Simulation summary

the aqueous cleavage of the Ge-Ge bond of Ge(GeH3)(OH)F-GeH3 (a cluster model of germanium) by OH⁻, 3 further explicit waters, etchant at 1 mol/L, associative path | LC-ωPBE-D3(BJ)/SMD//B3LYP-D4 (remark: this method missed its lab check; ωB97M-V's barriers for Ge and SiGe are far above those from measured etch rates) | maximum Gibbs energy rise from the reactants or any minimum to a later transition state at 25 °C 85.1 kJ/mol | log10 of the Eyring rate constant per bond (s⁻¹) at 25 °C and 1 M etchant -2.1
wet-etch step in which aqueous HF2⁻ breaks the Si-H bond in silicon native oxide (modeled as the cluster Si(OSiH3)(SiH3)2-H), 3 further explicit waters, etchant at 1 mol/L, associative path | PBE0-D3(BJ)/SMD//B3LYP-D4 (remark: this method missed its lab check) | maximum Gibbs energy rise from the reactants or any minimum to a later transition state at 25 °C 67.7 kJ/mol | log10 of the Eyring rate constant per bond (s⁻¹) at 25 °C and 1 M etchant 0.9
the aqueous cleavage of the Si-H bond of SiH2(NH2)-H (a cluster model of hydrogen-rich nitride or polysilazane) by HF2⁻, 3 further explicit waters, etchant at 1 mol/L, an alternative to the lowest path found, associative path | r²SCAN-D4/SMD//B3LYP-D4 (remark: this method missed its lab check) | maximum Gibbs energy rise from the reactants or any minimum to a later transition state at 25 °C 56.3 kJ/mol
NH2OH-induced W-O bond rupture in the WO2(OH)-OWO2OH cluster model of WO3 in aqueous media with the reagent's O as the donor atom, 3 further explicit waters, etchant at 1 mol/L, an alternative to the lowest path found, a path on which the metal first binds the new group | ωB97M-V/C-PCM//B3LYP-D4 (remark: this method missed its lab check; the metal has fewer neighbors than in many solids, so may react far more easily than its film; the metal may hold too few waters; ωB97M-V's barriers on metals are below measured ones; forms with a further bridge, which can be much lower, were left out) | maximum Gibbs energy rise from the reactants or any minimum to a later transition state at 25 °C 71.6 kJ/mol
combined attack of H3PO4(aq) and H3O⁺(aq) that cleaves the Si–N bond in silicon nitride modeled as the cluster Si(NHSiH3)2F-NHSiH3, 3 further explicit waters, etchant at 1 mol/L, its parts already together, an alternative to the lowest path found, associative path | ωB97M-V/SMD//B3LYP-D4 (remark: this method missed its lab check; ωB97M-V's Si-N barriers are far below those from measured etch rates) | maximum Gibbs energy rise from the reactants or any minimum to a later transition state at 25 °C 47.7 kJ/mol
the aqueous oxidation of the Si-H bond of SiH(SiH3)2-H (a cluster model of silicon) by H2O2, 6 further explicit waters, etchant at 1 mol/L, multistep oxidation | ωB97M-V/SMD//B3LYP-D4 (remark: this method missed its lab check) | maximum Gibbs energy rise from the reactants or any minimum to a later transition state at 25 °C 145.4 kJ/mol | log10 of the Eyring rate constant per bond (s⁻¹) at 25 °C and 1 M etchant -12.7 | log10 of the bimolecular Eyring rate constant per bond (L mol⁻¹ s⁻¹, 25 °C, dilute limit) -12.7
oxalic acid cleavage of the W-O bond in WO2(OH)-OWO2OH, a cluster model of WO3, in aqueous solution, 3 further explicit waters, etchant at 1 mol/L, an alternative to the lowest path found, a path on which the metal first binds the new group | ωB97M-V/C-PCM//B3LYP-D4 (remark: this method missed its lab check; rough, as a constrained structure stands in for a saddle; the metal has fewer neighbors than in many solids, so may react far more easily than its film; the metal may hold too few waters; ωB97M-V's barriers on metals are below measured ones; forms with a further bridge, which can be much lower, were left out) | maximum Gibbs energy rise from the reactants or any minimum to a later transition state at 25 °C 56.7 kJ/mol
reaction of H3PO4 and H3O⁺ with Si(OH)2-O in the Si(OH)2O(SiH2O)3 ring (cluster model of SiO2) in aqueous solution, breaking the Si-O bond, 3 further explicit waters, etchant at 1 mol/L, its parts already together, associative path | PBE0-D3(BJ)/SMD//B3LYP-D4 (remark: this method missed its lab check) | maximum Gibbs energy rise from the reactants or any minimum to a later transition state at 25 °C 68.8 kJ/mol | log10 of the Eyring rate constant per bond (s⁻¹) at 25 °C and 1 M preassociated etchant 0.7
the aqueous cleavage of the Si-N bond of Si(OH)3-N(CH3)SiH3 (a cluster model of SiCN) by water, 3 further explicit waters, in pure water, an alternative to the lowest path found, associative path | LC-ωPBE-D3(BJ)/SMD//B3LYP-D4 (remark: this method missed its lab check; ωB97M-V's Si-N barriers are far below those from measured etch rates) | maximum Gibbs energy rise from the reactants or any minimum to a later transition state at 25 °C 83.5 kJ/mol
the aqueous oxidation of the Si-P bond of SiH2(OH)-PH2 (a cluster model of phosphorus-doped silicon) by H2O2 with HF, 3 further explicit waters, etchant at 1 mol/L, its parts already together, a second alternative to the lowest path found, multistep oxidation | LC-ωPBE-D3(BJ)/SMD//B3LYP-D4 (remark: this method missed its lab check) | maximum Gibbs energy rise from the reactants or any minimum to a later transition state at 25 °C 126.1 kJ/mol
reaction of the NH2O⁻ anion with GeH(SiH3)(OH)–SiH3 (model compound for SiGe) that cleaves the Ge–Si linkage in water, 3 further explicit waters, etchant at 1 mol/L, an alternative to the lowest path found, associative path | ωB97M-V/C-PCM//B3LYP-D4 (remark: this method missed its lab check; rough, as a constrained structure stands in for a saddle; ωB97M-V's barriers for Ge and SiGe are far above those from measured etch rates) | maximum Gibbs energy rise from the reactants or any minimum to a later transition state at 25 °C 78.0 kJ/mol
the aqueous oxidation of the Ga-Sb bond of GaCl2(H2O)-SbH2 (a cluster model of GaSb) by H2O2, 3 further explicit waters, etchant at 1 mol/L, a second alternative to the lowest path found, multistep oxidation | ωB97M-V/C-PCM//B3LYP-D4 (remark: this method missed its lab check; the vibrations don't confirm a saddle; probably too high, as this functional overestimates saddles with a long O-O bond; the metal has fewer neighbors than in many solids, so may react far more easily than its film; the metal may hold too few waters; ωB97M-V's barriers on metals are below measured ones) | maximum Gibbs energy rise from the reactants or any minimum to a later transition state at 25 °C 120.3 kJ/mol
water-induced Ge–O bond scission in the SiGe-oxide model cluster Ge(OH)3-OSiH3 in aqueous media, 4 further explicit waters, in pure water, associative path | LC-ωPBE-D3(BJ)/SMD//B3LYP-D4 (remark: this method missed its lab check) | maximum Gibbs energy rise from the reactants or any minimum to a later transition state at 25 °C 56.7 kJ/mol | per-bond log10 TST rate (rate in s⁻¹) in water alone at T = 25 °C 2.9
the aqueous oxidation of the Si-H bond of Si(OSiH3)3-H (a cluster model of silicon's native oxide) by Br2, 3 further explicit waters, etchant at 1 mol/L, one-step oxidation | ωB97M-V/SMD//B3LYP-D4 (remark: this method missed its lab check) | maximum Gibbs energy rise from the reactants or any minimum to a later transition state at 25 °C 63.9 kJ/mol | log10 of the Eyring rate constant per bond (s⁻¹) at 25 °C and 1 M etchant 1.6 | log10 of the bimolecular Eyring rate constant per bond (L mol⁻¹ s⁻¹, 25 °C, dilute limit) 1.6
the aqueous cleavage of the Si-C bond of Si(OH)3-CH3 (a cluster model of a low-k organosilicate) by HF2⁻, 4 further explicit waters, etchant at 1 mol/L, an alternative to the lowest path found, direct path with no adduct | DLPNO-CCSD(T)/CBS//B3LYP-D4 plus ωB97M-V/SMD solvation (remark: this method missed its lab check) | maximum Gibbs energy rise from the reactants or any minimum to a later transition state at 25 °C 165.6 kJ/mol
oxidation of the Si–H bond in SiH2(OH)-H by HO2⁻ in water, 3 further explicit waters, etchant at 1 mol/L, multistep oxidation | r²SCAN-D4/SMD//B3LYP-D4 (remark: this method missed its lab check) | maximum Gibbs energy rise from the reactants or any minimum to a later transition state at 25 °C 30.9 kJ/mol | log10 of the Eyring rate constant per bond (s⁻¹) at 25 °C and 1 M etchant 7.4
Si-Si bond of Si(OH)2-Si on an edge of an H-terminated ten-atom silicon cluster (a (100) surface model), oxidized by H2O2 in the presence of HCl in water, 3 further explicit waters, etchant at 1 mol/L, its parts already together, an alternative to the lowest path found, multistep oxidation | ωB97M-V/SMD//B3LYP-D4 (remark: this method missed its lab check; probably too high, as this functional overestimates saddles with a long O-O bond) | maximum Gibbs energy rise from the reactants or any minimum to a later transition state at 25 °C 103.9 kJ/mol
Si(OSiH3)(OH)2–CH3 + HF·H3O⁺ (aqueous Si–C cleavage, low-k OSG cluster model), 3 further explicit waters, etchant at 1 mol/L, its parts already together, associative path | r²SCAN-D4/SMD//B3LYP-D4 (remark: this method missed its lab check) | maximum Gibbs energy rise from the reactants or any minimum to a later transition state at 25 °C 147.0 kJ/mol | log10 of the Eyring rate constant per bond (s⁻¹) at 25 °C and 1 M preassociated etchant -13.0
aqueous cleavage of the Si-H bond of Si-H at a corner of a ten-atom cage cut from silicon and capped with H, as on a (111) face (a cluster model of silicon) by OH⁻ with N(CH3)4⁺, 3 further explicit waters, etchant at 1 mol/L, its parts already together, an alternative to the lowest path found, associative path | ωB97M-V/C-PCM//B3LYP-D4 (remark: this method missed its lab check) | maximum Gibbs energy rise from the reactants or any minimum to a later transition state at 25 °C 78.8 kJ/mol
reaction of the HF2⁻ anion with In(OH)2(H2O)–NHIn(OH)2(H2O) (model compound for InN) that cleaves the In–N linkage in water, 3 further explicit waters, etchant at 1 mol/L, an alternative to the lowest path found, a path on which the metal first binds the new group | r²SCAN-D4/SMD//B3LYP-D4 (remark: this method missed its lab check; the metal has fewer neighbors than in many solids, so may react far more easily than its film; the metal may hold too few waters; ωB97M-V's barriers on metals are below measured ones; forms with a further bridge, which can be much lower, were left out) | maximum Gibbs energy rise from the reactants or any minimum to a later transition state at 25 °C 59.3 kJ/mol
rupture of the Si–O bond of the HSQ model compound SiH(OSiH3)2–OSiH3 by the HF2⁻ anion in aqueous media, 3 further explicit waters, etchant at 1 mol/L, a second alternative to the lowest path found, associative path | LC-ωPBE-D3(BJ)/SMD//B3LYP-D4 (remark: this method missed its lab check; rough, as a constrained structure stands in for a saddle) | maximum Gibbs energy rise from the reactants or any minimum to a later transition state at 25 °C 61.9 kJ/mol
F⁻/NH4⁺ attack on the Si–N bond of Si(OSiH3)2(NH2)–NHSiH3 (SiON cluster model) in water, 3 further explicit waters, etchant at 1 mol/L, its parts already together, an alternative to the lowest path found, associative path | PBE0-D3(BJ)/SMD//B3LYP-D4 (remark: this method missed its lab check; ωB97M-V's Si-N barriers are far below those from measured etch rates) | maximum Gibbs energy rise from the reactants or any minimum to a later transition state at 25 °C 44.1 kJ/mol
cleavage of the Ge–O bond by H3PO4 in water for the Ge(OH)2F-OSiH3 cluster model of oxidized SiGe, 3 further explicit waters, etchant at 1 mol/L, an alternative to the lowest path found, associative path | PBE0-D3(BJ)/SMD//B3LYP-D4 (remark: this method missed its lab check) | maximum Gibbs energy rise from the reactants or any minimum to a later transition state at 25 °C 54.6 kJ/mol
the aqueous oxidation of the Si-H bond of SiH(OH)2-H by peracetic acid, 3 further explicit waters, etchant at 1 mol/L, multistep oxidation | DLPNO-CCSD(T)/CBS//B3LYP-D4 plus ωB97M-V/SMD solvation (remark: this method missed its lab check) | maximum Gibbs energy rise from the reactants or any minimum to a later transition state at 25 °C 96.8 kJ/mol | log10 of the Eyring rate constant per bond (s⁻¹) at 25 °C and 1 M etchant -4.2